First-principles data

With r2SCAN+rVV10, we obtain for the band of the scissor of CH2 bonded to C and N (mixed with the antisymmetric deformation of CH3 bonded to C; antisymmetric deformation of CH3 bonded to N; the lower in wavenumber of 2 such; one mode per cell) at the reacting site before the step O-H* + (O)2Hf(NEtMe)2* → (O)3Hf(NEtMe)* + HNEtMe (earlier: Hf(NEtMe)4 binds at O-H and loses NEtMe as HNEtMe, then the grafted group loses NEtMe as HNEtMe to another O-H) on amorphous SiO2 with 4.1 OH/nm² (1.5 nm² surface cell) (remark: one small patch, and a learned potential made the glass) a contribution of the assigned motion to the band of 41 %.